Within r²SCAN, trigonal Bi2O2S (P-3m1) is found to have an ab-plane effective electron mass of 0.29 m_e and a me* along c of 0.37 m_e.

tetragonal Hf2Pt9Sb (P4/mmm) was studied in r²SCAN, where its average Bader volume of Hf equals 11.3 Å^3, its average Bader volume of Pt equals 17.5 Å^3 and its average Bader volume of Sb equals 15.9 Å^3.

Within r²SCAN+rVV10, CsLuNiSe3 (P21/m) is found to have a closest Ni–Se contact distance of 2.35 Å, a closest Lu–Se contact distance of 2.75 Å and a closest Cs–Se contact distance of 3.56 Å.

trigonal BaLaPt2As2 (P-3m1) was studied in r²SCAN, where its average Bader volume of Ba equals 26.1 Å^3, its average Bader volume of La equals 20.9 Å^3, its average Bader volume of Pt equals 26.0 Å^3 and its average Bader volume of As equals 23.5 Å^3.